compound & symmetry & method & avg. 1NN shell distance (Te site) [Å] \\
\hline
BiHgOTe & C2, #5 & r2SCAN & 2.717 \\
Li3PTeSe3 & Cm & HSE06 & 2.449 \\
HgAgPTe$_{4}$ & Pc, #7 & r2SCAN & 2.499 \\
RbSnTe2F & P21/m & r2SCAN & 3.046 \\
NaHTe & P2$_{1}$/m, #11 & HSE06 & 1.668 \\
BiY$_{2}$SbTe$_{6}$ & Pm, #6 & r2SCAN & 3.146 \\